LAK on r²SCAN geometries gives an In atom (neighbours O at 2.05, 2.09, 2.13 and 2.26 Å; nearest metal Ga at 3.19 Å; 2.76 Å from the defect) at an O vacancy (charge +2; the missing O was bonded to 1 In and 2 Ga; nearest metals Ga at 2.4 Å, Zn at 2.7 Å, Ga at 2.7 Å, In at 2.8 Å and Zn at 2.8 Å) in amorphous InGaZnO4 (cooled at 3 K/ps) (remark: such values missed their lab check, which had only other elements; a learned potential made the glass; the sign means little, as η is near 1) a quadrupole coupling C_Q of ¹¹⁵In of 272 MHz and a field-gradient asymmetry η of 0.98.
r²SCAN with semicore states gives an In atom (bonded to 5 O at 2.08 to 2.17 Å) (the higher in coupling of 2 such) in amorphous In-Ga-Zn-O (In:Ga:Zn = 4:1:1) (defect-free quenched configuration #2) (remark: such values missed their lab check, which had only other elements; a learned potential made the glass) a quadrupole coupling C_Q of ¹¹⁵In of 289 MHz.
LAK on r²SCAN geometries gives an In atom (bonded to 5 O; 2.63 Å from the defect) at an O vacancy holding one H (charge -1; as H on metal; the missing O was bonded to 4 In; nearest metals In at 2.2 Å, In at 2.4 Å, In at 2.5 Å, In at 2.6 Å and In at 2.6 Å) in amorphous In-Ga-Zn-O (In:Ga:Zn = 10:1:1) (remark: such values missed their lab check, which had only other elements; a learned potential made the glass; it may ionize in a larger cell; metals trap two of the electrons, and in HSE06 such forms are almost never as stable as charge +1) a quadrupole coupling C_Q of ¹¹⁵In of -366 MHz.
LAK on r²SCAN geometries gives an In atom (bonded to 5 O; to 6 O without the defect; 3.83 Å from the defect) at interstitial H (charge -1; as a hydroxyl; nearest metals Ga at 2.3 Å, In at 2.5 Å, Ga at 2.6 Å, In at 2.8 Å and Ga at 2.9 Å) in amorphous In-Ga-Zn-O (In:Ga:Zn = 1:2:1) (remark: such values missed their lab check, which had only other elements; a learned potential made the glass; it may ionize in a larger cell; metals trap two of the electrons, and in HSE06 such forms are almost never as stable as charge +1; includes a lasting rearrangement of the glass) a quadrupole coupling C_Q of ¹¹⁵In of 179 MHz.
HSE06 on r²SCAN geometries gives an In atom (bonded to 6 O at 2.13 to 2.34 Å) in amorphous In-Ga-Zn oxide (In:Ga:Zn = 5:1:3) (defect-free, quenched sample 1) (remark: such values missed their lab check, which had only other elements; a learned potential made the glass) a quadrupole coupling C_Q of ¹¹⁵In of -173 MHz.
LAK on r²SCAN geometries predicts that an In atom (bonded to 5 O; to 6 O without the defect; 2.35 Å from the defect) at an O vacancy holding one H (charge +1; as H on metal; the missing O was bonded to 2 In and 2 Zn; nearest metals In at 2.1 Å, In at 2.3 Å, Zn at 2.5 Å, Zn at 3.1 Å and In at 3.7 Å) in amorphous In-Ga-Zn oxide (In:Ga:Zn = 2:1:2) (remark: such values missed their lab check, which had only other elements; a learned potential made the glass) has a quadrupole coupling C_Q of ¹¹⁵In of -152 MHz.
r²SCAN gives an In atom (bonded to 5 O at 2.07 to 2.31 Å) in amorphous In-Ga-Zn-O (In:Ga:Zn = 2:1:1) (defect-free quenched configuration #4) (remark: such values missed their lab check, which had only other elements; a learned potential made the glass) a quadrupole coupling C_Q of ¹¹⁵In of -235 MHz and a field-gradient asymmetry η of 0.65.
r²SCAN with semicore states predicts that an In atom (bonded to 6 O at 2.10 to 2.34 Å) in amorphous In-Ga-Zn oxide (In:Ga:Zn = 3:1:2) (defect-free, quenched sample 3) (remark: such values missed their lab check, which had only other elements; a learned potential made the glass; the sign means little, as η is near 1) has a quadrupole coupling C_Q of ¹¹⁵In of -257 MHz.
HSE06 on r²SCAN geometries predicts that an In atom (bonded to 6 O; to 5 O without the defect; 3.79 Å from the defect) at interstitial H (charge -1; as a hydroxyl; nearest metals In at 2.3 Å, In at 2.6 Å, In at 2.7 Å, In at 2.8 Å and In at 3.0 Å) in am-In$_{2}$O$_{3}$ (remark: such values missed their lab check, which had only other elements; a learned potential made the glass; it may ionize in a larger cell; metals trap two of the electrons, and in HSE06 such forms are almost never as stable as charge +1; includes a lasting rearrangement of the glass) has a quadrupole coupling C_Q of ¹¹⁵In of 230 MHz.
HSE06 on r²SCAN geometries gives an In atom (bonded to 5 O and 1 H; to 6 O without the defect; 1.88 Å from the defect) at an O vacancy holding two H (charge +2; as one H on metal and a hydroxyl; the missing O was bonded to 1 In and 3 Zn; nearest metals Zn at 1.7 Å, Zn at 2.2 Å, Zn at 2.2 Å, In at 2.5 Å and Zn at 3.0 Å) in amorphous In-Ga-Zn-O (In:Ga:Zn = 2:1:3) (remark: such values missed their lab check, which had only other elements; a learned potential made the glass) a quadrupole coupling C_Q of ¹¹⁵In of -80 MHz.
HSE06 on r²SCAN geometries predicts that an In atom (bonded to 6 O; 2.79 Å from the defect) at interstitial H (charge +1; as a hydroxyl; nearest metals Zn at 2.4 Å, Zn at 2.5 Å, Ga at 2.6 Å, In at 2.7 Å and In at 2.8 Å) in amorphous In-Ga-Zn-O (In:Ga:Zn = 4:2:3) (remark: such values missed their lab check, which had only other elements; a learned potential made the glass) has a quadrupole coupling C_Q of ¹¹⁵In of -82 MHz.
r²SCAN gives an In atom (bonded to 4 O; 3.08 Å from the defect) at an O vacancy holding two H (charge 0; as two H on metals; the missing O was bonded to 4 In; nearest metals In at 2.1 Å, In at 2.2 Å, In at 2.7 Å, In at 3.0 Å and In at 3.5 Å) in amorphous In-Zn-O with In:Zn = 2:1 (remark: such values missed their lab check, which had only other elements; a learned potential made the glass; the structure isn't a minimum in HSE06) a quadrupole coupling C_Q of ¹¹⁵In of -232 MHz and a field-gradient asymmetry η of 0.12.